Simulation summary

At the phonons alone in PBEsol, at 300 K level, AuCu3-type YIn3 (Pm-3m, #221) shows an electron MFP at 300 K of 9.8 nm.

According to phonons alone in PBEsol, at 300 K, Pt3Hg (P4/mmm, #123) has an electron MFP at 300 K of 6.9 nm.

At the phonons alone in PBEsol, at 300 K level, B2 cobalt aluminide shows an electron MFP at 300 K of 63.9 nm.

According to phonons alone in PBEsol, at 300 K, titanium diantimonide (TiSb2) (I4/mcm, #140) has an electron MFP at 300 K of 16.8 nm.

According to phonons alone in PBEsol, at 300 K, Ba2PtIrN2 (Pmmm, #47) has an electron MFP at 300 K of 34.1 nm.

At the phonons alone in PBEsol, at 300 K level, Sc2AsSe (R-3m, #166) shows an electron MFP at 300 K of 8.1 nm.

According to phonons alone in PBEsol, at 300 K, rock-salt HfC (Fm-3m) has an electron MFP at 300 K of 24.2 nm.

At the phonons alone in PBEsol, at 300 K level, LiThSb (P4/nmm, #129) shows an electron MFP at 300 K of 4.9 nm.

At the phonons alone in PBEsol, at 300 K level, CaRuGe (P4/nmm) shows an electron MFP at 300 K of 6.8 nm.

At the phonons alone in PBEsol, at 300 K level, Y2PoS (R-3m, #166) shows an electron MFP at 300 K of 18.1 nm.

At the phonons alone in PBEsol, at 300 K level, NiPdZn2 (I4/mmm) shows an electron MFP at 300 K of 29.5 nm.

At the phonons alone in PBEsol, at 300 K level, TiZnAl2 (P4/mmm) shows an electron MFP at 300 K of 21.7 nm.